an N dangling bond (backed by two Ga and one Al) with S in place of the N near the interface of SiO2 on the polar faces of Al0.25Ga0.75N (1.1 Å into the Al0.25Ga0.75N from interface 2, the N face, (000-1), of Al0.25Ga0.75N against SiO2) was studied in r2SCAN (remark: one site in one model; not checked against measurements), where its passivation reaction energy (negative if exothermic) exchanging atoms with orthorhombic S8 and N2 molecules (Fermi level at mid-gap of Al0.25Ga0.75N) equals -1.21 eV.